formula & system & functional & remark & net Bader charge on the atoms originating from the gas, with the products adsorbed [e] \\
\hline
low-cristobalite SiO2(101) surface with 4.9 Cl per 100 Å² & etch step (*O)2SiCl2 + Cl2(g) → (*O)SiCl3 + *OCl (Cl2 breaking the Si-O back bond; once the site has reacted with 1 HCl), 1.63 nm² cell & r2SCAN+rVV10 & charges from the smooth valence density & -0.51 \\